Calculated properties

formula  space group  system  theory  remark  result
reaction Br2* → 2 Br* on Al-terminated γ-TiAl(110)  -  -  RPBE//rev-vdW-DF2  no saddle, as the path falls straight to the products; a reactant or product has no intact minimum  energy of the proposed path's top relative to the gas-phase reactant -1.18 eV
single Ta atom adsorbed at the B step edge (triangular microfacet) of Co(0001)  -  -  r2SCAN+rVV10  this method missed its lab check on metal adatoms  adsorption energy at the step's foot, from the free atom (negative if bound) -7.314 eV
NH2 adsorbed on CsCl-type RuSi(110), Ru/Si termination, Si precoverage 10.3 nm⁻²  -  0.97 nm² cell  rev-vdW-DF2  -  shortest bond from adsorbate N to surface Si 1.73 Å; N-H bond length within the adsorbate 1.02 Å
pristine AlN (10-10) facet  -  surface Al atom (bonded to 3 N, and to Co of the adsorbate; level with the adsorbate-free surface's top heavy atom) beside intact adsorbed CoCp(CO)2, coverage 1.08 per nm²  PBEsol ΔSCF on r2SCAN+rVV10 geometries  its lab check passed, but had no case like this  core-level Al 2p3/2 binding-energy shift (relative to the substrate's own line) 0.29 eV
CuAl2  I4/mcm  free-standing 1.12 nm thick (101) film, 18 atomic layers, both faces Al-terminated and cut 0.34 Å above the next Cu layer, with 4.3 O atoms/nm² adsorbed in an ordered layer on the top face, 300 K, current along [010]  r²SCAN  not checked against measurements  ballistic conductance per width 7.54 G₀/nm; ballistic conductance per cross-sectional area 0.520 ×10¹⁵ S/m²; ratio to the bulk's ballistic conductance per area 0.560; ratio to the bulk's conductivity (at the same constant relaxation time) 0.298
NbN  Fm-3m  under a constant hydrostatic pressure of 8 GPa, in tension along [100], other stresses relaxed, stress and strain counted from the hydrostatic state  r²SCAN  in r2SCAN the structure is unstable, or nearly so, even before it's strained  distance between the Nb-N neighbours that the load stretches most (at 0% tensile strain) 2.188 Å; distance between the Nb-N neighbours that the load stretches most (at 1% tensile strain) 2.210 Å; distance between the Nb-N neighbours that the load stretches most (at 2.5% tensile strain) 2.243 Å; distance between the Nb-N neighbours that the load stretches most (at 5% tensile strain) 2.298 Å; distance between the Nb-N neighbours that the load stretches most (at 7.5% tensile strain) 2.353 Å; distance between the Nb-N neighbours that the load stretches most (at 10% tensile strain) 2.407 Å
non-crystalline Ga-Zn oxide of metal composition Ga:Zn = 1:2  -  O atom (bonded to 1 Ga and 2 Zn; 3.88 Å from the defect) at interstitial H (charge -1; as a hydroxyl; nearest metals Zn at 2.4 Å, Zn at 2.4 Å, Ga at 2.5 Å, Zn at 2.9 Å and Zn at 3.1 Å)  r²SCAN  not checked against measurements; a learned potential made the glass; metals trap two of the electrons, and in HSE06 such forms are almost never as stable as charge +1; includes a lasting rearrangement of the glass; without the cell's charged background, about 0.2 eV higher per unit of positive charge; with the core hole its sign may differ  initial-state O 1s binding-energy shift (relative to its element's mean in the defect-free film) 0.00 eV; initial-state O 1s binding-energy shift (relative to the same atom without the defect) 0.08 eV
amorphous Ga-Zn oxide (Ga:Zn = 2:1)  -  O atom (bonded to 3 Ga and 1 Zn; to 2 Ga and 1 Zn without the defect; 3.88 Å from the defect) at interstitial H (charge -1; as a hydroxyl; nearest metals Ga at 2.5 Å, Ga at 2.7 Å, Ga at 3.1 Å, Ga at 3.3 Å and Ga at 3.3 Å)  r²SCAN  such values missed their lab check; a learned potential made the glass; metals trap two of the electrons; includes a lasting rearrangement of the glass; the sign means little, as η is near 1  quadrupole coupling C_Q of ¹⁷O 3.09 MHz; field-gradient asymmetry η 0.98
amorphous In-Ga-Zn oxide (In:Ga:Zn = 2:1:1)  -  O atom (bonded to 2 In and 1 Ga; to 3 In and 1 Ga without the defect; 3.12 Å from the defect) at interstitial H (charge -1; as a hydroxyl; nearest metals Ga at 2.2 Å, Zn at 2.3 Å, In at 2.4 Å, In at 3.0 Å and In at 3.0 Å)  LAK on r2SCAN geometries  such values missed their lab check; a learned potential made the glass; it may ionize in a larger cell; metals trap two of the electrons, and in HSE06 such forms are almost never as stable as charge +1; the sign means little, as η is near 1  quadrupole coupling C_Q of ¹⁷O -4.00 MHz
additional yttrium atom in the amorphous Ta75Si25 matrix  -  relaxed from the largest voids, mean over sites  RPBE on r2SCAN geometries  not checked against measurements; a learned potential made the glass  solution energy (against bulk Y) 2.82 eV
HfSi2  Cmcm  self-supporting film (orientation (010), thickness 2.43 nm), 16 atomic layers, both faces Si-terminated and cut 2.10 Å above the next Hf layer, 300 K, current along [001]  PBEsol on rescaled r2SCAN geometries  not checked against measurements  ballistic conductance per width 13.7 G₀/nm; ballistic conductance per cross-sectional area 0.441 ×10¹⁵ S/m²; ratio to the bulk's ballistic conductance per area 1.05; ratio to the bulk's conductivity (at the same constant relaxation time) 0.962
clean TiN(100) surface after addition of 8.4 O/nm²  -  recoil ejection of TiO4 from the surface, kick along the outward normal to the group TiO4 as a whole with ligands that it shared with its neighbours, which has 1 Ti-N and 4 O-Ti bonds to the surface and whose Ti lies 0.25 Å below the highest atom, 0.71 nm² cell at 0 K, one trajectory after a recoil of 29.64 eV  r2SCAN molecular dynamics  -  force pulling the TiO4 back (at 7.59 fs) 15.82 eV/Å; force pulling the TiO4 back (at 16.56 fs) 12.25 eV/Å; force pulling the TiO4 back (at 26.88 fs) 10.23 eV/Å; force pulling the TiO4 back (at 39.61 fs) 8.17 eV/Å; force pulling the TiO4 back (at 58.99 fs) 2.89 eV/Å; force pulling the TiO4 back (at 81.07 fs) 3.66 eV/Å
InGaZnO4 in the amorphous phase  -  metal with a share of the trapped electrons at interstitial H (charge -1; with two electrons trapped on metals)  HSE06 ΔSCF on r2SCAN geometries  not checked against measurements; a learned potential made the glass; some sites may ionize in a larger cell; some sites aren't minima in HSE06; most sites include a lasting rearrangement of the glass; most sites are probably less stable than at charge +1  scatter (1σ) of the core-level In 3d binding-energy shift (over 68 sites where that is In) 0.32 eV; scatter (1σ) of the core-level Zn 2p binding-energy shift (over 24 sites where that is Zn) 0.38 eV
(101)-oriented alpha-cristobalite SiO2 with 4.9 Q3 Si-OH surface sites per nm²  -  band of the O-H stretch of weakly hydrogen-bonded OH bonded to Si (the higher in wavenumber of 2 such; 2 modes per cell) at the reacting site before the step O-HfCl3* + glycol → O-HfCl2(OCH2CH2OH)* + HCl (earlier: HfCl4 binds at O-H and loses Cl as HCl), 1.6 nm² cell  GGA-PBEsol  such values missed their lab check in r2SCAN+rVV10  harmonic wavenumber (intensity-weighted mean) 3599 cm-1
Hf on W's site in amorphous W36Si14N50  -  mean over sites  r²SCAN  not checked against measurements; a learned potential made the glass  substitution energy (against bulk Hf and bulk W) -2.32 eV
praseodymium-doped HfO2, monoclinic P21/c polymorph, 18.8% cation-site substitution, 4.69% of O sites vacant as compensation  -  stress-free, one quasi-random Hf26Pr6O61 cell  HSE06  -  mean static permittivity (at fixed strain) 18.1; lowest principal static permittivity (at fixed strain) 16.1; middle principal static permittivity (at fixed strain) 18.1; highest principal static permittivity (at fixed strain) 20.0